At the DD-PBE0 on HSE06 geometries level, a Tc$_\text{i}$ center in Si (charge -1, spin 1, about Td symmetry, nucleus: Si with 4 Si at 2.31 to 2.38 Å and 1 Tc at 2.46 Å, 2.46 Å from the atom with the most spin, mean of 4 alike) (remark: sensitive to the k-mesh; the isotropic part lacks core polarization) shows an isotropic ²⁹Si hyperfine coupling a of -4.32 MHz and an axial ²⁹Si hyperfine coupling b (A∥ = a + 2b) of 4.17 MHz.
At the PBEsol on HSE06 geometries level, Mg$_\text{Si}$-V$_\text{Si}$ in 4H-SiC (4H polytype, charge +1, spin 3/2, on the quasi-cubic site of Si and the quasi-cubic site of Si, about C1 symmetry, nucleus: Si with 4 C at 1.85 to 1.90 Å, 1.85 Å from the atom with the most spin) (remark: a state with opposed spins is lower; the ground state is unsure; the isotropic part lacks core polarization) shows an isotropic ²⁹Si hyperfine coupling a of 12.3 MHz and an axial ²⁹Si hyperfine coupling b (A∥ = a + 2b) of 0.16 MHz.
According to r2SCAN on HSE06 geometries, N on O's site next to Sn on Si's site in alpha-quartz SiO2 (space group P3221) (charge 0, spin 1/2, about C1 symmetry, nucleus: Si with 3 O at 1.60 to 1.62 Å and 1 N at 1.71 Å, 1.71 Å from the atom with the most spin) (remark: the isotropic part lacks core polarization) has an isotropic ²⁹Si hyperfine coupling a of 40.0 MHz and an axial ²⁹Si hyperfine coupling b (A∥ = a + 2b) of 0.58 MHz.
At the PBEsol on HSE06 geometries level, C$_\text{N}$-C$_\text{N}$ in β-Si$_{3}$N$_{4}$ (charge -1, spin 1/2, on the N site with 3 Si at a mean 1.73 Å and the N site with 3 Si at a mean 1.73 Å, about C3h symmetry, nucleus: Si with 4 N at 1.73 to 1.74 Å, 4.35 Å from the atom with the most spin, mean of 6 alike) (remark: this charge is never the stable one; the isotropic part lacks core polarization) shows an isotropic ²⁹Si hyperfine coupling a of -1.63 MHz and an axial ²⁹Si hyperfine coupling b (A∥ = a + 2b) of -0.18 MHz.